rev-vdW-DF2 gives the reaction MoBr2* + H* → MoBr* + HBr* on Mo(111) (remark: this method missed its lab check; probably too high; no saddle, and the path may rise further; the top lies below the separated reactants or products) a forward barrier on the proposed reaction coordinate, measured from the reactants adsorbed apart from each other of 2.26 eV.